First-principles data

| formula | space group | functional | magnetization M [μB/atom] |
|---|---|---|---|
| orthorhombic B3MnTc2 | Cmcm, no. 63 | DFT (r2SCAN) | 0.0 |
| trigonal AgAsSc2Te2 | P-3m1, no. 164 | DFT (r2SCAN) | 0.0 |
| tetragonal CoNi2Ta2 | I4/mmm, no. 139 | DFT (r2SCAN) | 0.0 |
| cubic F3Sc | Fd-3m, no. 227 | DFT-PBE | 0.0 |
| rhombohedral F3KLi2O3W | R3, no. 146 | r²SCAN+rVV10 | 0.0 |
| chalcopyrite GaLiSe2 | - | DFT-PBE | 0.0 |
| YbGa | I4/mmm | DFT (r2SCAN) | 0.0 |
| monoclinic Br2Cs3CuF3 | P2/m, no. 10 | DFT (r2SCAN) | 0.0 |